Simulation summary

Crystal  Space group  System  Functional  Average DOS within approximately ±0.2 eV of the Fermi level [states/eV per atom]
Mo3ReS5Te3  No. 8  sheet, 1-layer-thick film  PBE+D3(BJ)  0.448
InBPAs  P3m1  -  vdW-DF-C09  0.062